Simulation summary

vdW-DF-cx run on antifluorite Na2S (Fm-3m) finished: calculated direct gap E_g^dir = 2.49 eV
r2SCAN+D3 run on Na₂In₂GeSe₆ (Cc) finished: ΔH_f = -0.84 eV/atom